Crystal & Symmetry & System & Theory & Remark & Result \\
\hline
Ga2PAs & P3m1 & on the lattice of Al2PAs & r2SCAN meta-GGA & - & directionally averaged hole effective mass (harmonic mean) 0.182 m₀ \\
trigonal Ni-Zn-Ga compound NiZnGa2 & #164 & P = 6 GPa & AM05 & - & N(E_F) 0.462 states/eV per atom; average Fermi velocity 8.477 10⁵ m/s \\
NaCd & Pmmn & - & DFT (PBEsol) & - & maximum first-shell Na–neighbour separation r_max 3.466 Å \\
CoAlP2S6 & - & 2D form & DFT-LDA & - & magnetic moment per atom 0.20 Bohr magnetons per atom \\
orthorhombic AlGa3N2P2 & #35 & +3.6% equibiaxial strain in (001), other strain components zero & DFT (PBE) & - & strain energy E_s 30.57 meV per atom; average in-plane stress (tensile positive) 7.910 GPa \\
ZrSSe & - & 2D form & DFT (PBE) & - & calculated energy gap 0.57 eV \\
hexagonal MoSiC2 & #186 & biaxial ε_∥ = +1%, (10-10) plane & AM05 & - & electronic density of states near the Fermi level (within about 0.2 eV) 0.357 states/eV per atom \\
monoclinic NbTaAsP & #8 & - & PET-OMAD-S (machine-learned potential) & - & mean atomic volume 16.3 Å3/atom \\
rutile-type ZrO2 & - & +3.6% equibiaxial strain in (001), other strain components zero & PET-MAD-S 1.6 (machine-learned potential) & - & strain energy E_s 39.82 meV per atom; average in-plane stress (tensile positive) 12.62 GPa \\
hexagonal Sc-In-Ga compound Sc3In2Ga3 & #187 & uniaxial [0001] strain of +1% & DFT-LDA & - & electronic density of states near the Fermi level (within about 0.2 eV) 0.855 states/eV per atom; strain energy E_s 0.775 meV per atom; uniaxial stress (tension positive) 1.133 GPa \\
orthorhombic niobium tungsten molybdenum sulfide Nb2WMoS8 & #25 & biaxial ε_∥ = +2%, (010) plane & GFN1-xTB (tight binding) & doubtful: it relaxed to a cell whose proportions differ from the given one's by over 8% & calculated energy gap 0.00 eV \\
trigonal Mo4Se5Te3 & #156 & - & PET-MAD-S 1.6+D3(BJ) (machine-learned potential) & - & lowest zone-centre optic mode frequency (negative when imaginary) 12.62 1/cm \\
Pb3Sn2HgS6 & P4mm & at 0.5 GPa & r2SCAN meta-GGA & - & electronic density of states near the Fermi level (within about 0.4 eV) 0.166 states/eV per atom \\
orthorhombic lithium palladium silicide LiPdSi2 & #63 & - & MACE-MPA-0 (machine-learned potential) & doubtful: it relaxed to a cell whose proportions differ from the given one's by over 8% & shear modulus (VRH average) 16.63 GPa; polycrystalline Young's modulus (Hill) 46.59 GPa \\
ZrSnSe4 & - & sheet, +1.2% biaxial strain in its plane & RPBE & - & electronic density of states near the Fermi level (within about 0.2 eV) 0.196 states/eV per atom \\
trigonal Au-Cd-Pb compound Au3CdPb & #156 & uniaxial [11-20] strain of -1% & DFT (PBEsol) & - & strain averaged over the two transverse directions 0.491 % \\